crystal; case; method; remark; result
He + Sb system (two neutral atoms in free space); lowest state found, impact parameter b = 0, vs. Ecm; scalar-relativistic PBE0; not checked against measurements; "distance of closest approach (at 1000 eV) 0.2854 Å; distance of closest approach (at 3000 eV) 0.1624 Å"
2-atom Pt cluster adsorbed on Si(111) whose top Si atoms each carry one CH3; lowest-energy isomer identified, without surface reaction; HSE06+D3(BJ)//r2SCAN+rVV10; "the same calculation in r2SCAN+rVV10 missed its lab check; rests on an intact structure that is metastable against reacting with the surface"; binding energy per atom against free atoms (positive if bound) 1.98 eV
SiH2Cl* dissociation to SiHCl* + H* at the (111) surface of copper; -; harmonic transition-state theory on RPBE//rev-vdW-DF2; -; "log10 of the forward rate constant in s⁻¹ (200 °C) 11.2; log10 of the forward rate constant in s⁻¹ (300 °C) 11.6; log10 of the forward rate constant in s⁻¹ (400 °C) 11.9; log10 of the backward rate constant in s⁻¹ (300 °C, per site at unit coverages) 11.3"
gas-phase WBr5 + CH3 abstraction product complex before separation into WBr4 and CH3Br; triplet electronic state; PW6B95-D3(BJ)//ωB97X-D3(BJ); "not checked against measurements; strong spin-orbit coupling is left out"; enthalpy at 298 K relative to the separated reactants -145.4 kJ/mol
amorphous phase of InGaZnO4 (270 K/ps quench); "O atom (bonded to 1 In, 1 Ga and 1 Zn; to 1 In, 1 Ga and 2 Zn without the defect; 2.76 Å from the defect) at an O vacancy (charge 0; the missing O was bonded to 3 In and 1 Ga; nearest metals In at 1.5 Å, In at 2.1 Å, In at 2.4 Å, Ga at 2.8 Å and In at 3.7 Å)"; LAK on r2SCAN geometries; "such values missed their lab check; a learned potential made the glass; the sign means little, as η is near 1"; quadrupole coupling C_Q of ¹⁷O 2.95 MHz
an isolated pair of neutral Ni and Nb atoms; lowest electronic state found, spin-unrestricted; scalar-relativistic CCSD(T); unlike r2SCAN's; net number of unpaired spins (0.6 Å apart) 3
HNEt2 adsorbed on Si0.5Ge0.5(100)-(2×1), with one H on each dimer atom; not dissociated, surface concentration 0.82E14 cm-2; RPBE-D3//r2SCAN+rVV10; "not checked against measurements; one random arrangement of the alloy"; adsorption energy (negative if bound) -0.36 eV
gas-phase ion-pair formation e⁻ + CrO2HEt → Cr(O)HEt⁺ (rearranged) + O⁻ + e⁻; -; PBE0-D3(BJ)//ωB97X-D3(BJ); "not checked against measurements; the double hybrid and the other functionals disagree"; thermochemical threshold energy at 0 K 9.73 eV